DFT results

compound	symmetry	system	theory	remark	result
the reaction Cu(hfac)* → Cu* + hfac* on Al/Cu-terminated θ-CuAl2(101)	-	hfac: hexafluoroacetylacetonate	harmonic transition-state theory on optB88-vdW//rev-vdW-DF2	the same calculation in rev-vdW-DF2 missed its lab check on barriers; the saddle has no imaginary mode on a rigid slab; the surface itself rearranges; the barrier may be far too high, as the path may not begin at the reactant's lowest pose	log₁₀ of the forward rate constant k_f (s⁻¹) at 200 °C 8.1; log₁₀ of the forward rate constant k_f (s⁻¹) at 300 °C 9.0; log₁₀ of the forward rate constant k_f (s⁻¹) at 400 °C 9.7
β-Si3N4(10-10) covered with NH2 (4.5 nm⁻²) and NH (4.5 nm⁻²)	-	band of the antisymmetric C-H stretch of CH3 bonded to N (the 3rd highest in wavenumber of 3 such; one mode per cell) at the reacting site after the step N-H* + Hf(NMe2)4 → N-Hf(NMe2)3* + HNMe2, 1.3 nm² per periodic cell	rev-vdW-DF2	not checked against measurements; the product may have lower forms	I_IR per cell (E ⊥ surface) 17 km/mol
B at the Σ5 (001) twist grain boundary in fcc Ir	-	interstitial, 1.35 solute atoms per nm²	r2SCAN + Landauer transport	this method missed its lab check on pure metals' clean boundaries; may not be converged	solute contribution to the specific grain boundary resistance 0.020 fΩ m²; specific resistance 0.624 fΩ m²; mean reflection coefficient for electrons 55.9 %; area-normalised Landauer conductance, G/A 0.8950 ×10¹⁵ S/m²
reaction MoF* → Mo* + F* on Si-terminated Mo3Si(110) precovered with 14.8 Si per nm²	-	slab cell with a surface area of 1.35 nm²	optB88-vdW//rev-vdW-DF2	this method puts whole depositions too far uphill; the surface itself rearranges; the layer rearranges into a higher form than its reference, and a lower one may exist; an adsorbed state may be short-lived; the layer has a lower arrangement that the search missed	Δ_rE for separately adsorbed species -0.19 eV
rhombohedral germanium telluride (GeTe)	R3m	polar rhombohedral phase, uniaxial tensile stress along [2-1-10], lateral stresses relaxed	HSE06 on r2SCAN geometries	past the first instability in r2SCAN; on a coarse k-mesh that may miss the band edges	energy gap E_g at the strain of maximum r2SCAN stress 0.00 eV
hexagonal pentatitanium trisilicide (Ti5Si3)	P63/mcm	hydrogen trapped by the silicon vacancy, hydrogen with 3 Ti in its first coordination shell	PBEsol on rescaled r2SCAN geometries	not checked against measurements	binding energy E_b between the vacancy and the H interstitial (zero-point vibrations omitted, positive if binding is favourable) 0.34 eV; vacancy trap binding energy for the hydrogen interstitial (attraction positive, r2SCAN ZPVE included) 0.28 eV
Mo on Ru(0001)-supported pseudomorphic bilayer W (one adatom)	-	-	r2SCAN+rVV10	not checked against measurements; the search for paths was incomplete; probably depends on the cell's size; the added element's arrangement is assumed	lowest-barrier direction's hop activation energy 0.255 eV; E_d (hopping, second easiest direction) 0.268 eV
acetylacetone (enol) adsorbed on bare amorphous HfO2	-	coverage 0.84 per nm², reacted: split into C5H7O2 (on Hf) and H (on O), 1 O-H bond opened	rev-vdW-DF2//r2SCAN+rVV10	not checked against measurements; one small patch, and a learned potential made the glass; other products may be lower	reaction energy for chemisorption from the gas, with reaction at the surface (negative = exothermic) -2.36 eV
a Ga dangling bond (backed by three N) with added F near the interface of Si3N4 on GaN(1-100)	-	0.6 Å into the GaN from interface 1	DFT-HSE06	one site in one model; the passivant also bonds to other atoms	total spin magnetisation in charge state 0 0.00 μB; nearest-neighbor distance of the F atom, to Ga, charge state 0 1.846 Å; IAO charge of the F atom, charge state 0 -0.49 e
Ge on Nb's site in amorphous Ni60Nb40	-	mean over sites	DFT-r2SCAN	not checked against measurements; a learned potential made the glass; only 2 sites gave a value	ΔE_sub, reference: bulk Ge, bulk Nb -0.16 eV
In-Ga-Zn oxide (amorphous, 1:1:4 metal atomic ratio)	-	O atom (bonded to 1 Ga and 3 Zn; 3.60 Å from the defect) at interstitial H (charge +1; as a hydroxyl; nearest metals Zn at 2.4 Å, Ga at 2.4 Å, Zn at 2.6 Å, In at 2.7 Å and Ga at 3.3 Å)	DFT-r2SCAN	such values missed their lab check; a learned potential made the glass; includes a lasting rearrangement of the glass; the sign means little, as η is near 1	¹⁷O quadrupole coupling constant (C_Q) 3.44 MHz; electric-field-gradient (EFG) asymmetry η 0.90
amorphous In-Ga-Zn oxide (In:Ga:Zn = 2:3:1)	-	O atom (neighbours Ga at 1.82 Å (which has 4 O), Ga at 1.82 Å (4 O), Zn at 2.15 Å (5 O); 2.85 Å from the defect) at interstitial H (charge -1; as H on metal; nearest metals In at 1.8 Å, In at 2.1 Å, Ga at 2.7 Å, Ga at 2.8 Å and In at 3.2 Å)	LAK on r2SCAN geometries	such values missed their lab check; a learned potential made the glass; the structure isn't a minimum in HSE06; usually not the lowest form at this charge; includes a lasting rearrangement of the glass	¹⁷O quadrupole coupling constant (C_Q) 4.96 MHz; electric-field-gradient (EFG) asymmetry η 0.47
C on Ga's site with added H near the interface of Al2O3 on GaN(0001)	-	1.3 Å into the GaN from interface 1, the Ga face, (0001), of GaN against Al2O3	DFT-HSE06	one site in one model; not checked against measurements	hydrogen binding energy (positive when bound, relative to the free atom) for a charge-conserving reaction at q = 0 4.02 eV; hydrogen binding energy (positive when bound, relative to the free atom) for a charge-conserving reaction at q = -1 3.70 eV; BE w.r.t. free H atom (positive = bound, E_F at GaN CB edge) 4.02 eV
α-cristobalite SiO2(101) surface with 4.9 single silanol groups per nm²	-	band of the bend of OH bonded to Si (mixed with the Si-O stretch of OH bonded to Si; motion of the slab's own bonds; 2 modes per cell) at the reacting site before the step Ru(chd)(CO)3 → Ru(chd)(CO)2* + CO (chd = 1,3-cyclohexadiene), 1.6 nm² per periodic cell	rev-vdW-DF2	not checked against measurements	I_IR per cell (E ⊥ surface) 22 km/mol
amorphous Ga2O3	-	O atom (bonded to 3 Ga; 1.54 Å from the defect) at interstitial H (charge +1; as a hydroxyl; nearest metals Ga at 2.3 Å, Ga at 2.4 Å, Ga at 2.4 Å, Ga at 2.5 Å and Ga at 2.9 Å)	DFT-r2SCAN	not checked against measurements; a learned potential made the glass; without the cell's charged background, about 0.2 eV higher per unit of positive charge; with the core hole its sign may differ	initial-state O 1s core-level shift (CLS) from the mean O binding energy in the defect-free film 0.11 eV; initial-state O 1s core-level binding energy shift relative to the same atom in the defect-free structure 0.47 eV
migration of the C atom deeper into ScSi at its Sc-terminated (010) surface	-	lattice parameters c < a < b, C coverage 1.7 nm⁻², from the lowest-energy surface site to the lowest-energy site no deeper than 2.15 Å	r2SCAN+rVV10 + harmonic transition-state theory on rescaled rev-vdW-DF2 geometries and vibrations	not checked against measurements; run without spin, though it may be magnetic	rate constant at 200 °C expressed as log₁₀(k/s⁻¹) 4.6; rate constant at 300 °C expressed as log₁₀(k/s⁻¹) 6.1; rate constant at 400 °C expressed as log₁₀(k/s⁻¹) 7.1
amorphous gallium-zinc oxide (1:2 Ga:Zn)	-	O atom (bonded to 2 Ga and 1 Zn; 2.50 Å from the defect) at an O vacancy (charge +2; the missing O was bonded to 2 Ga and 1 Zn; nearest metals Zn at 2.8 Å, Ga at 2.9 Å, Ga at 3.0 Å, Zn at 3.0 Å and Ga at 3.3 Å)	DFT-r2SCAN	such values missed their lab check; a learned potential made the glass; includes a lasting rearrangement of the glass	¹⁷O quadrupole coupling constant (C_Q) 3.98 MHz; electric-field-gradient (EFG) asymmetry η 0.54
(01-12) surface of α-AlF3 at its hexacoordinate site	-	reaction Al(NH3)* + 3 F* → Al vacancy + AlF3(NH3)(g) at a top Al atom (originally bonded to 6 F), 1.92 nm² slab cell	rev-vdW-DF2//r2SCAN+rVV10	not checked against measurements; a state may be metastable	etch product desorption energy 4.83 eV
Si3H8* scission to SiH3SiHSiH3* + H* on Si-terminated IrSi (011) (axis convention b < a < c) precovered by 8.9 Cl nm⁻²	-	slab cell with a surface area of 1.57 nm²	optB88-vdW//rev-vdW-DF2	the same calculation in rev-vdW-DF2 missed its lab check on clean surfaces' barriers	transition-state energy relative to the adsorbed reactant 0.78 eV
Ru(0001)/a-SiO2/Ru(0001) MIM structure with 1.1 added oxygen atoms per nm²	-	O atom (bonded to 1 Nb at 1.80 Å and 1 Ru at 2.05 Å with an angle of 98°; bonded to the added Nb; 2.1 Å into the amorphous SiO2 from the electrode's outer plane) at Nb on Si's site (2.5 Å into the amorphous SiO2 from the electrode's outer plane) in a stack	LAK ΔSCF on r2SCAN geometries	atoms' shifts narrowly missed their lab check; one small model of the interface; the shift's zero is unsure by a few tenths of an eV	ΔBE(O 1s) vs. the defect-free a-SiO2 average at 3–5.5 Å from the metal -2.36 eV
hexagonal niobium disilicide (NbSi2)	P6222	Ge diffusion via vacancies, substituting for Si, as a complex with a vacant Si site	optB86b-vdW on r2SCAN geometries	the same calculation in r2SCAN missed its lab check	activation energy of diffusion at a fixed vacancy concentration 0.65 eV
4H-silicon carbide	-	O(i)–Ti(Si) pair, 4H polytype, charge +1, spin 1/2, on the quasi-cubic site of Si, about Cs symmetry, nucleus: Si with 4 C at 1.87 to 1.91 Å, 4.75 Å from the atom with the most spin	DFT-HSE06	-	Voronoi spin population of the atom 0.014 electrons; net s-electron spin within the atom's projector augmented-wave sphere 0.002 electrons; p contribution to the site's PAW-sphere spin magnetisation 0.009 electrons; atomic d spin population ρ_d (PAW sphere) 0.002 electrons
gaseous Ti(NMe2)3(OSiH3)	-	name: tris(dimethylamido)(siloxo)titanium	ωB97X-D3(BJ)	-	ZPE 7.519 eV
lone Cu adatom on a coherently strained 2 ML Cu overlayer on Pt(111)	-	-	DFT-PBEsol	not checked against measurements; a lower route may have been missed; it's partly embedded in the top layer; the added element's arrangement is assumed	lowest-barrier direction's hop activation energy 0.180 eV